DFT results

## glassy GeSe, reaction Ge-Ge + H2O → Ge-OH + H-Ge of one molecule with one Ge-Ge bond, transition state, at a typical 2.47 Å Ge–Ge bond, attacked Ge bonded to 2 Se and 2 Ge, leaving Ge to 2 Se and 2 Ge at 91°, 102° and 151° to the bond
r2SCAN+rVV10 results
remark: a learned potential made the glass
imaginary wavenumber with the rest of the glass held still: 835 cm-1
distance from the attacked Ge to the leaving Ge: 3.52 Å
distance from the attacked Ge to the molecule's O: 1.91 Å
distance from the molecule's O to the transferred H: 1.31 Å
distance from the leaving Ge to the transferred H: 1.66 Å

## glassy GeO<sub>2</sub>, reaction Ge-O + NH3 → Ge-NH2 + H-O of one molecule with one Ge-O bond, in the transition-state structure for one 1.77 Å bond of the attacked GeO4 unit, selected for a low-energy TS, the leaving O bridging 2 Ge at an angle of 114°
r2SCAN+rVV10 results
remark: a learned potential made the glass
imaginary wavenumber with the rest of the glass held still: 92 cm-1
distance from the attacked Ge to the leaving O: 2.59 Å
distance from the attacked Ge to the molecule's N: 1.90 Å
distance from the molecule's N to the transferred H: 1.09 Å
distance from the leaving O to the transferred H: 1.51 Å

## amorphous Al3O3N, reaction Al-N + H2 → Al-H + H-N of one molecule with one Al-N bond, at one 1.97 Å bond picked as typical, with the attacked Al bonded to 3 O and 2 N, and the leaving N to 4 Al at angles of 88°, 98° and 124° to the bond, at the transition state
r2SCAN+rVV10 results
remark: a learned potential made the glass; other bonds change too
imaginary wavenumber with the rest of the glass held still: 845 cm-1
distance from the attacked Al to the leaving N: 2.19 Å
distance from the attacked Al to the molecule's attacking H: 1.82 Å
distance from the molecule's attacking H to the transferred H: 1.20 Å
distance from the leaving N to the transferred H: 1.20 Å

## amorphous SiOₓ with x = 1.5 (modelled as Si44O66), reaction Si-Si + HCl → Si-Cl + H-Si of one molecule with one Si-Si bond, at one 2.33 Å bond picked as typical, with the attacked Si bonded to 3 O and 1 Si, and the leaving Si to 1 O and 3 Si at angles of 104°, 108° and 114° to the bond, at the transition state
r2SCAN+rVV10 results
remark: the glass is a bond-switching model; other bonds change too
imaginary wavenumber with the rest of the glass held still: 600 cm-1
distance from the attacked Si to the leaving Si: 2.67 Å
distance from the attacked Si to the molecule's Cl: 2.82 Å
distance from the molecule's Cl to the transferred H: 1.80 Å
distance from the leaving Si to the transferred H: 1.69 Å